First-principles data

r2SCAN gives a film, in (001) orientation, of CuAl5 (about 13 Å thick ({111} on the underlying cubic axes), with Pt for the outermost Al) (remark: doubtful) a DOS near EF (about ±0.2 eV) of 0.259 states/eV per atom.